DFT results

crystal & system & theory & remark & shift in Hf 4f7/2 core ionisation energy relative to hafnium attached to 4 Cl in HfCl$_4$ gas [eV] \\
\hline
a-HfO$_2$ with OH coverage of 6.7 nm⁻² & Hf atom (bonded to 4 Cl, and to 2 O of the surface) of intact adsorbed HfCl4, at a coverage of 0.84/nm² & HSE06 ΔSCF on r2SCAN+rVV10 geometries & not checked against measurements; one small patch, and a learned potential made the glass; less sure for a transition metal in a compound & -2.46 \\